Calculated properties

| Formula | System | Functional | Remark | Result |
|---|---|---|---|---|
| CHOH(ads) on Rh(111) | - | RPBE//rev-vdW-DF2 | the same calculation in rev-vdW-DF2 missed its lab check | formation energy (against CH4(g), H2O(g) and H2(g)) 1.91 eV |
| one added water molecule (whole or as two hydroxyls) in amorphous In-Zn oxide (In:Zn = 1:3) | at a site beside a void where it rests at charge 0 as two hydroxyls, with O bonded to Zn at 2.00 Å, Zn at 2.20 Å, In at 2.30 Å, and O bonded to Zn at 2.04 Å, Zn at 2.15 Å, Zn at 2.19 Å, Fermi level at the conduction band minimum, against water vapour | HSE | a learned potential made the glass; not checked against measurements, and a related check on crystals missed; without dispersion; one site in one model | formation energy (charge 0) -0.81 eV |
| atomic H adsorbed on Mo(110) precovered with 6.2 I per nm² | 1.12 nm² cell | r²SCAN+rVV10//rev-vdW-DF2 | the same calculation in rev-vdW-DF2 missed its lab check on clean surfaces | formation energy (against H2(g)) -0.72 eV; change in adsorption energy from the clean surface (positive if weaker) 0.10 eV |
| SiH3SiH2 on acac-precovered Ru(0001) (2.5 acac/nm²) | 1.59 nm² cell, acac: acetylacetonate | optB88-vdW//rev-vdW-DF2 | the same calculation in rev-vdW-DF2 missed its lab check on clean surfaces; an adsorbate has partly split | formation energy (against SiH4(g) and H2(g)) -3.37 eV |